First-principles data

* Ca6Au2NS [P2_1/c]: r2SCAN+rVV10 mean atomic volume 24.8 Å³/atom